Calculated properties

| compound | space group | case | theory | remark | m_e* [m_e] |
|---|---|---|---|---|---|
| Cs2H4AsPO8 | C2 | - | MGGAC | - | 0.58 |
| Ba2SiS5 | Cm | - | MVS | doubtful | 1.01 |
| Ba2SrV2O8 | R-3m | - | r2SCAN meta-GGA | - | 2.06 |
| ordered In0.8Al0.2P0.6Sb0.2As0.2 | Cm | - | r2SCAN meta-GGA | - | 0.07 |
| PbBiO2F | P2_1/m | - | DFT (PBEsol) | - | 0.54 |
| ordered Ba0.5Sr0.25Ca0.25Se0.5S0.5 | P2/m | - | HSE06 hybrid DFT | doubtful | 0.42 |
| CaBiSbO4 | Cm | - | mBEEF | - | 0.71 |
| LaCrCl3F3 | Fmm2 | - | optPBE-vdW | doubtful | 1.36 |
| ordered In0.5Al0.5S | Ima2 | - | HSE06 hybrid DFT | - | 0.33 |
| Ga8Te3Se5 | Cm | - | rVV10 | doubtful: the gap is so narrow that the bands may be inverted | 0.10 |
| LiO2Cl | P42/ncm | - | r2SCAN+D3(BJ) | - | 1.10 |
| FrNa2P | Pmmn | - | r2SCAN meta-GGA | - | 0.12 |
| ZrSHCl | R3m | sheet, 1 layer | DFT (PBEsol) | - | 2.42 |
| Al2Ga4SeS5 | Cm | - | DFT-LDA | doubtful | 0.51 |
| MoTe2 | P-6m2 | sheet, 4 layers | HSE06 hybrid DFT | doubtful | 0.46 |
| NaS (disodium disulfide) | I4/mmm | - | vdW-DF3-opt1 | - | 0.54 |